Calculated properties

Within MACE-MPA-0 (machine-learned potential), Cd2CoGa3Ho (space group P-4m2, tetragonal) (-1.5% biaxial strain in the (001) plane) is found to have an E_strained − E_unstrained of 3.422 meV per atom and an average in-plane stress (tensile positive) of -1.930 GPa.
Within PET-OMat-S (machine-learned potential), Pt2Cu3 (space group R-3m) (-1% biaxial strain in the (11-20) plane) is found to have an E_strained − E_unstrained of 2.690 meV per atom and an average in-plane stress (tensile positive) of -3.188 GPa.
CuAu-type In0.5Ga0.5P (+3% biaxial strain in the (001) plane) was studied in GFN1-xTB (tight binding), where its E_strained − E_unstrained equals 12.03 meV per atom and its average in-plane stress (tensile positive) equals 2.591 GPa.
Within MACE-MPA-0 (machine-learned potential), MoN4TaW2 (space group P-3m1, trigonal) (-1.6% biaxial strain in the (0001) plane) is found to have an E_strained − E_unstrained of 14.84 meV per atom and an average in-plane stress (tensile positive) of -15.23 GPa.
Within PET-OMat-S (machine-learned potential), S2Se2SnTi (space group Cm, monoclinic) (-2.4% uniaxial strain along [100]) is found to have an E_strained − E_unstrained of 2.190 meV per atom and a uniaxial stress σ (positive in tension) of -1.218 GPa.
Within PBE+D3(BJ), NbSe5Te3W3 (space group Cm, monoclinic) (+1% biaxial strain in the (100) plane) is found to have an E_strained − E_unstrained of 2.310 meV per atom and an average in-plane stress (tensile positive) of 1.795 GPa.
Within rev-vdW-DF2, ordered W0.5Mo0.5SSe (space group P-6m2, hexagonal) (+1% biaxial strain in the (0001) plane) is found to have an E_strained − E_unstrained of 2.982 meV per atom and an average in-plane stress (tensile positive) of 2.396 GPa.
Within revPBE, RbAuC2N2 (space group R-3) (-1.6% biaxial strain in the (0001) plane) is found to have an E_strained − E_unstrained of 0.403 meV per atom and an average in-plane stress (tensile positive) of -0.146 GPa.
Sn2PbSi5 (space group Pm) (+3.6% biaxial strain in the (001) plane) was studied in GFN1-xTB (tight binding), where its E_strained − E_unstrained equals 23.49 meV per atom and its average in-plane stress (tensile positive) equals 3.852 GPa.
Within PBEsol, stannite Cu2S4SnZn (-0.8% uniaxial strain along [001]) is found to have an E_strained − E_unstrained of 0.224 meV per atom and a uniaxial stress σ (positive in tension) of -0.420 GPa.
AsIn6Sb5 (space group P3m1, trigonal) (+3% biaxial strain in the (0001) plane, other dimensions held) was studied in r2SCAN, where its E_strained − E_unstrained equals 19.23 meV per atom and its average in-plane stress (tensile positive) equals 2.839 GPa.
Within MACE-MPA-0 (machine-learned potential), WC-type NbN (space group P-6m2) (-0.5% uniaxial strain along [0001]) is found to have an E_strained − E_unstrained of 0.567 meV per atom and a uniaxial stress σ (positive in tension) of -3.338 GPa.